Within DD-RSH-CAM, substitutional Sc on the W site in 2H-tungsten disulfide (remark: this method missed its lab check) is found to have a highest stable defect charge state of 0.00 e and a lowest stable net charge of -2 e. Within hybrid DFT (HSE06), substitutional Cu on the Al site in normal spinel magnesium aluminate (remark: this method missed its lab check) is found to have a highest stable defect charge state of 1 e and a lowest stable net charge of -2 e.